{"compound": "elementary step MoO₂F* → MoO₂* + F* on C-covered Mo(110) with 7.1 preadsorbed C atoms per nm²", "system": "A = 1.12 nm²", "method": "rev-vdW-DF2", "remark": "the layer has a lower arrangement that the search missed; the barrier may be too high, as the path starts above the reactants' lowest state; the surface itself rearranges; the search may have missed a lower arrangement of the layer; may include a further rebuilding of the surface; DFT didn't follow the whole path", "Mo–F distance in the transition state, breaking bond [Å]": 1.95, "magnitude of the imaginary frequency at the transition state in the rigid-slab approximation [1/cm]": 81, "net atomic Bader charges summed over the adsorbate in the transition state [e]": -1.23, "zero-point vibrational energy correction to the forward reaction barrier [eV]": -0.01}
{"compound": "reaction MoF₂* + H* → MoF* + HF* on Si-terminated Mo₃Si(110)", "method": "rev-vdW-DF2", "remark": "the saddle is only one stage's, and another may be higher; DFT didn't follow the whole path", "Mo–F distance in the transition state, breaking bond [Å]": 2.16, "d_TS(F-H), forming bond [Å]": 1.22, "magnitude of the imaginary frequency at the transition state in the rigid-slab approximation [1/cm]": 1040, "net atomic Bader charges summed over the adsorbate in the transition state [e]": -0.09, "zero-point vibrational energy correction to the forward reaction barrier [eV]": -0.08}